Relaxed structures from a DFT study of RuSi (Pm-3m); under a constant hydrostatic pressure of 4 GPa, in shear on (110) along [001]

They can include metastable forms, forms that only their symmetry keeps from distorting, and reference structures, such as a clean host or a free molecule. Many lattices were held, and may come from another functional.

The crystal (RuSi), relaxed in r2SCAN with the lattice free, under a hydrostatic pressure of 4 GPa:
{"group": "Pm-3m", "cell": {"a": 2.9}, "sites": [["Ru", "1a", 0, 0, 0], ["Si", "1b", 0.5, 0.5, 0.5]]}

The crystal (RuSi), relaxed in r2SCAN with its shear strain held at 1.4% and its other strains free, under a hydrostatic pressure of 4 GPa:
{"group": "C2/m", "cell": {"a": 4.101, "b": 4.101, "c": 2.9, "beta": 90.8}, "sites": [["Ru", "2a", 0, 0, 0], ["Si", "2d", 0, 0.5, 0.5]]}

The crystal (RuSi), relaxed in r2SCAN with its shear strain held at 3.5% and its other strains free, under a hydrostatic pressure of 4 GPa:
{"group": "C2/m", "cell": {"a": 4.104, "b": 4.103, "c": 2.901, "beta": 92.0}, "sites": [["Ru", "2a", 0, 0, 0], ["Si", "2d", 0, 0.5, 0.5]]}

The crystal (RuSi), relaxed in r2SCAN with its shear strain held at 7% and its other strains free, under a hydrostatic pressure of 4 GPa:
{"group": "C2/m", "cell": {"a": 4.124, "b": 4.099, "c": 2.904, "beta": 93.99}, "sites": [["Ru", "2a", 0, 0, 0], ["Si", "2d", 0, 0.5, 0.5]]}

The crystal (RuSi), relaxed in r2SCAN with its shear strain held at 10.5% and its other strains free, under a hydrostatic pressure of 4 GPa:
{"group": "C2/m", "cell": {"a": 4.164, "b": 4.085, "c": 2.908, "beta": 95.94}, "sites": [["Ru", "2a", 0, 0, 0], ["Si", "2d", 0, 0.5, 0.5]]}

The crystal (RuSi), relaxed in r2SCAN with its shear strain held at 14% and its other strains free, under a hydrostatic pressure of 4 GPa:
{"group": "C2/m", "cell": {"a": 4.221, "b": 4.065, "c": 2.913, "beta": 97.82}, "sites": [["Ru", "2a", 0, 0, 0], ["Si", "2d", 0, 0.5, 0.5]]}

The crystal (RuSi), relaxed in r2SCAN with its shear strain held at 17.5% and its other strains free, under a hydrostatic pressure of 4 GPa:
{"group": "C2/m", "cell": {"a": 4.291, "b": 4.039, "c": 2.92, "beta": 99.63}, "sites": [["Ru", "2a", 0, 0, 0], ["Si", "2d", 0, 0.5, 0.5]]}

The crystal (RuSi), relaxed in r2SCAN with its shear strain held at 21% and its other strains free, under a hydrostatic pressure of 4 GPa:
{"group": "C2/m", "cell": {"a": 4.372, "b": 4.009, "c": 2.928, "beta": 101.36}, "sites": [["Ru", "2a", 0, 0, 0], ["Si", "2d", 0, 0.5, 0.5]]}

The crystal (RuSi), relaxed in r2SCAN with its shear strain held at 24.5% and its other strains free, under a hydrostatic pressure of 4 GPa:
{"group": "C2/m", "cell": {"a": 4.458, "b": 3.98, "c": 2.938, "beta": 103.02}, "sites": [["Ru", "2a", 0, 0, 0], ["Si", "2d", 0, 0.5, 0.5]]}

The crystal (RuSi), relaxed in r2SCAN with its shear strain held at 31.5% and its other strains free, under a hydrostatic pressure of 4 GPa:
{"group": "C2/m", "cell": {"a": 4.637, "b": 3.927, "c": 2.96, "beta": 106.18}, "sites": [["Ru", "2a", 0, 0, 0], ["Si", "2d", 0, 0.5, 0.5]]}

The crystal (RuSi), relaxed in r2SCAN with its shear strain held at 35% and its other strains free, under a hydrostatic pressure of 4 GPa:
{"group": "C2/m", "cell": {"a": 4.726, "b": 3.905, "c": 2.97, "beta": 107.68}, "sites": [["Ru", "2a", 0, 0, 0], ["Si", "2d", 0, 0.5, 0.5]]}

The crystal (RuSi), relaxed in r2SCAN with its shear strain held at 28% and its other strains free, under a hydrostatic pressure of 4 GPa:
{"group": "C2/m", "cell": {"a": 4.547, "b": 3.953, "c": 2.948, "beta": 104.63}, "sites": [["Ru", "2a", 0, 0, 0], ["Si", "2d", 0, 0.5, 0.5]]}

The crystal (RuSi), relaxed in PBEsol with the lattice free, under a hydrostatic pressure of 4 GPa:
{"group": "Pm-3m", "cell": {"a": 2.897}, "sites": [["Ru", "1a", 0, 0, 0], ["Si", "1b", 0.5, 0.5, 0.5]]}

The crystal (RuSi), relaxed in PBEsol with its shear strain held at 1.4% and its other strains free, under a hydrostatic pressure of 4 GPa:
{"group": "C2/m", "cell": {"a": 4.098, "b": 4.098, "c": 2.898, "beta": 90.8}, "sites": [["Ru", "2a", 0, 0, 0], ["Si", "2d", 0, 0.5, 0.5]]}

The crystal (RuSi), relaxed in PBEsol with its shear strain held at 3.5% and its other strains free, under a hydrostatic pressure of 4 GPa:
{"group": "C2/m", "cell": {"a": 4.102, "b": 4.098, "c": 2.898, "beta": 92.0}, "sites": [["Ru", "2a", 0, 0, 0], ["Si", "2d", 0, 0.5, 0.5]]}

The crystal (RuSi), relaxed in PBEsol with its shear strain held at 7% and its other strains free, under a hydrostatic pressure of 4 GPa:
{"group": "C2/m", "cell": {"a": 4.124, "b": 4.093, "c": 2.901, "beta": 93.99}, "sites": [["Ru", "2a", 0, 0, 0], ["Si", "2d", 0, 0.5, 0.5]]}

The crystal (RuSi), relaxed in PBEsol with its shear strain held at 10.5% and its other strains free, under a hydrostatic pressure of 4 GPa:
{"group": "C2/m", "cell": {"a": 4.165, "b": 4.078, "c": 2.904, "beta": 95.93}, "sites": [["Ru", "2a", 0, 0, 0], ["Si", "2d", 0, 0.5, 0.5]]}

The crystal (RuSi), relaxed in PBEsol with its shear strain held at 14% and its other strains free, under a hydrostatic pressure of 4 GPa:
{"group": "C2/m", "cell": {"a": 4.222, "b": 4.056, "c": 2.909, "beta": 97.81}, "sites": [["Ru", "2a", 0, 0, 0], ["Si", "2d", 0, 0.5, 0.5]]}

The crystal (RuSi), relaxed in PBEsol with its shear strain held at 17.5% and its other strains free, under a hydrostatic pressure of 4 GPa:
{"group": "C2/m", "cell": {"a": 4.292, "b": 4.031, "c": 2.916, "beta": 99.62}, "sites": [["Ru", "2a", 0, 0, 0], ["Si", "2d", 0, 0.5, 0.5]]}

The crystal (RuSi), relaxed in PBEsol with its shear strain held at 21% and its other strains free, under a hydrostatic pressure of 4 GPa:
{"group": "C2/m", "cell": {"a": 4.372, "b": 4.001, "c": 2.923, "beta": 101.35}, "sites": [["Ru", "2a", 0, 0, 0], ["Si", "2d", 0, 0.5, 0.5]]}

The crystal (RuSi), relaxed in PBEsol with its shear strain held at 24.5% and its other strains free, under a hydrostatic pressure of 4 GPa:
{"group": "C2/m", "cell": {"a": 4.456, "b": 3.974, "c": 2.931, "beta": 103.02}, "sites": [["Ru", "2a", 0, 0, 0], ["Si", "2d", 0, 0.5, 0.5]]}

The crystal (RuSi), relaxed in PBEsol with its shear strain held at 31.5% and its other strains free, under a hydrostatic pressure of 4 GPa:
{"group": "C2/m", "cell": {"a": 4.633, "b": 3.922, "c": 2.951, "beta": 106.18}, "sites": [["Ru", "2a", 0, 0, 0], ["Si", "2d", 0, 0.5, 0.5]]}

The crystal (RuSi), relaxed in PBEsol with its shear strain held at 35% and its other strains free, under a hydrostatic pressure of 4 GPa:
{"group": "C2/m", "cell": {"a": 4.721, "b": 3.9, "c": 2.96, "beta": 107.69}, "sites": [["Ru", "2a", 0, 0, 0], ["Si", "2d", 0, 0.5, 0.5]]}

The crystal (RuSi), relaxed in PBEsol with its shear strain held at 38.5% and its other strains free, under a hydrostatic pressure of 4 GPa:
{"group": "C2/m", "cell": {"a": 4.81, "b": 3.88, "c": 2.969, "beta": 109.15}, "sites": [["Ru", "2a", 0, 0, 0], ["Si", "2d", 0, 0.5, 0.5]]}

The crystal (RuSi), relaxed in PBEsol with its shear strain held at 28% and its other strains free, under a hydrostatic pressure of 4 GPa:
{"group": "C2/m", "cell": {"a": 4.543, "b": 3.946, "c": 2.941, "beta": 104.63}, "sites": [["Ru", "2a", 0, 0, 0], ["Si", "2d", 0, 0.5, 0.5]]}

The crystal (RuSi), relaxed in RPBE with the lattice free, under a hydrostatic pressure of 4 GPa:
{"group": "Pm-3m", "cell": {"a": 2.933}, "sites": [["Ru", "1a", 0, 0, 0], ["Si", "1b", 0.5, 0.5, 0.5]]}

The crystal (RuSi), relaxed in RPBE with its shear strain held at 1.4% and its other strains free, under a hydrostatic pressure of 4 GPa:
{"group": "C2/m", "cell": {"a": 4.148, "b": 4.148, "c": 2.933, "beta": 90.8}, "sites": [["Ru", "2a", 0, 0, 0], ["Si", "2d", 0, 0.5, 0.5]]}

The crystal (RuSi), relaxed in RPBE with its shear strain held at 3.5% and its other strains free, under a hydrostatic pressure of 4 GPa:
{"group": "C2/m", "cell": {"a": 4.151, "b": 4.149, "c": 2.934, "beta": 92.0}, "sites": [["Ru", "2a", 0, 0, 0], ["Si", "2d", 0, 0.5, 0.5]]}

The crystal (RuSi), relaxed in RPBE with its shear strain held at 7% and its other strains free, under a hydrostatic pressure of 4 GPa:
{"group": "C2/m", "cell": {"a": 4.173, "b": 4.143, "c": 2.937, "beta": 93.99}, "sites": [["Ru", "2a", 0, 0, 0], ["Si", "2d", 0, 0.5, 0.5]]}

The crystal (RuSi), relaxed in RPBE with its shear strain held at 10.5% and its other strains free, under a hydrostatic pressure of 4 GPa:
{"group": "C2/m", "cell": {"a": 4.214, "b": 4.128, "c": 2.941, "beta": 95.93}, "sites": [["Ru", "2a", 0, 0, 0], ["Si", "2d", 0, 0.5, 0.5]]}

The crystal (RuSi), relaxed in RPBE with its shear strain held at 14% and its other strains free, under a hydrostatic pressure of 4 GPa:
{"group": "C2/m", "cell": {"a": 4.273, "b": 4.105, "c": 2.947, "beta": 97.81}, "sites": [["Ru", "2a", 0, 0, 0], ["Si", "2d", 0, 0.5, 0.5]]}

The crystal (RuSi), relaxed in RPBE with its shear strain held at 17.5% and its other strains free, under a hydrostatic pressure of 4 GPa:
{"group": "C2/m", "cell": {"a": 4.344, "b": 4.078, "c": 2.954, "beta": 99.62}, "sites": [["Ru", "2a", 0, 0, 0], ["Si", "2d", 0, 0.5, 0.5]]}

The crystal (RuSi), relaxed in RPBE with its shear strain held at 21% and its other strains free, under a hydrostatic pressure of 4 GPa:
{"group": "C2/m", "cell": {"a": 4.426, "b": 4.048, "c": 2.963, "beta": 101.35}, "sites": [["Ru", "2a", 0, 0, 0], ["Si", "2d", 0, 0.5, 0.5]]}

The crystal (RuSi), relaxed in RPBE with its shear strain held at 24.5% and its other strains free, under a hydrostatic pressure of 4 GPa:
{"group": "C2/m", "cell": {"a": 4.512, "b": 4.018, "c": 2.972, "beta": 103.02}, "sites": [["Ru", "2a", 0, 0, 0], ["Si", "2d", 0, 0.5, 0.5]]}

The crystal (RuSi), relaxed in RPBE with its shear strain held at 28% and its other strains free, under a hydrostatic pressure of 4 GPa:
{"group": "C2/m", "cell": {"a": 4.6, "b": 3.99, "c": 2.983, "beta": 104.62}, "sites": [["Ru", "2a", 0, 0, 0], ["Si", "2d", 0, 0.5, 0.5]]}

The crystal (RuSi), relaxed in RPBE with its shear strain held at 35% and its other strains free, under a hydrostatic pressure of 4 GPa:
{"group": "C2/m", "cell": {"a": 4.78, "b": 3.943, "c": 3.004, "beta": 107.68}, "sites": [["Ru", "2a", 0, 0, 0], ["Si", "2d", 0, 0.5, 0.5]]}

The crystal (RuSi), relaxed in RPBE with its shear strain held at 38.5% and its other strains free, under a hydrostatic pressure of 4 GPa:
{"group": "C2/m", "cell": {"a": 4.871, "b": 3.923, "c": 3.014, "beta": 109.14}, "sites": [["Ru", "2a", 0, 0, 0], ["Si", "2d", 0, 0.5, 0.5]]}

The crystal (RuSi), relaxed in RPBE with its shear strain held at 42% and its other strains free, under a hydrostatic pressure of 4 GPa:
{"group": "C2/m", "cell": {"a": 4.961, "b": 3.904, "c": 3.023, "beta": 110.56}, "sites": [["Ru", "2a", 0, 0, 0], ["Si", "2d", 0, 0.5, 0.5]]}

The crystal (RuSi), relaxed in RPBE with its shear strain held at 31.5% and its other strains free, under a hydrostatic pressure of 4 GPa:
{"group": "C2/m", "cell": {"a": 4.69, "b": 3.965, "c": 2.993, "beta": 106.18}, "sites": [["Ru", "2a", 0, 0, 0], ["Si", "2d", 0, 0.5, 0.5]]}
